DFT results

[r2SCAN+U shifted to the HSE06 gap] NiAsO4·H2O (space group C2/c): computed absorption onset energy minus bandgap = 0.24 eV, E_onset (direct absorption, α = 10/μm) = 3.14 eV, α_dir(589 nm) = 0.00 per μm, η_max of an ideal 0.5 μm thick solar cell (direct transitions only) = 8.0 %
[r2SCAN shifted to the HSE06 gap] neodymium metaphosphate (NdP3O9) (space group C2221) (remark: 4f levels left out): E_onset (direct absorption, α = 1/μm) = 7.86 eV, computed absorption onset energy minus bandgap = 0.36 eV, E_onset (direct absorption, α = 10/μm) = 8.37 eV, α_dir(589 nm) = 0.00 per μm, η_max of an ideal 0.5 μm thick solar cell (direct transitions only) = 0.0 %
[r2SCAN+U] FrCoVF6 (space group C2/m): shortest V–F distance = 1.91 Å, shortest Co–F distance = 1.99 Å, shortest Fr–F distance = 3.13 Å
[r²SCAN] La3Co2Ga3 (space group C2/m): n(Ga 4s) per atom summed over filled states = 1.2, centre of gravity of the occupied Ga 4s states with respect to the Fermi energy = -6.28 eV, n(Ga 4p) per atom summed over filled states = 2.1, centre of gravity of the occupied Ga 4p states with respect to the Fermi energy = -1.92 eV
[r²SCAN] ZnMn2V (space group P4/mmm): ratio of absorption cross-section to particle volume for a small sphere suspended in water at wavelengths of 400 to 700 nm = 9.0 μm²/μm³, ratio of absorption cross-section to particle volume for a small sphere suspended in water at wavelengths of 700 to 1350 nm = 3.3 μm²/μm³
[r²SCAN] Ga2IrRhLa (space group P4/nmm): average atomic basin volume of lanthanum from Bader analysis = 20.8 Å3, average atomic basin volume of rhodium from Bader analysis = 19.9 Å3, average atomic basin volume of iridium from Bader analysis = 25.5 Å3, average atomic basin volume of gallium from Bader analysis = 14.1 Å3
[r²SCAN] Zn5Pd6Sb (space group Cmmm): (ρλ)_max (worst transport axis) = 16.1 ×10⁻¹⁶ Ω m²
[r2SCAN+rVV10] YSr4Se5 (space group I4/m): ratio of absorption cross-section to particle volume for a small sphere suspended in water at wavelengths of 400 to 700 nm = 1.1 μm²/μm³, ratio of absorption cross-section to particle volume for a small sphere suspended in water at wavelengths of 700 to 1350 nm = 18 μm²/μm³
[r²SCAN] Cd2KP3O10 (space group P21/m): shortest P–O distance = 1.50 Å, shortest Cd–O distance = 2.21 Å, shortest K–O distance = 2.73 Å
[r²SCAN] MnCo4Ga3 (space group Pmmm): absorptive part of the interband relative permittivity at 0.5 eV = 39, absorptive part of the interband relative permittivity at 0.75 eV = 28, absorptive part of the interband relative permittivity at 1 eV = 30, absorptive part of the interband relative permittivity at 1.25 eV = 23, absorptive part of the interband relative permittivity at 1.5 eV = 25, absorptive part of the interband relative permittivity at 2 eV = 17
[r2SCAN+rVV10] NpAc2Cs2Se6 (space group C2/m): conduction-band effective mass along b = 9.0 m0, m_e* along a = 9.3 m0
[HSE] SrGe7P12 (space group R-3): computed energy band gap = 1.57 eV
[r²SCAN] MgTiRhIr (space group F-43m): real part of the dielectric function at 633 nm = 3.3, imaginary part of the dielectric constant at a wavelength of 633 nm = 18
[r²SCAN] CrSrSeO6 (space group C2): m_n* at 19° to the bc-plane normal = 11 m0, electron effective mass m_e* at 19° from c = 35 m0
[r²SCAN] Ni3Pr7 (space group P63mc): formation energy per atom = -0.15 eV atom⁻¹
[r²SCAN] Al7Au3Y (space group R-3c): average atomic basin volume of yttrium from Bader analysis = 15.7 Å3, average atomic basin volume of gold from Bader analysis = 36.3 Å3, average atomic basin volume of aluminum from Bader analysis = 10.2 Å3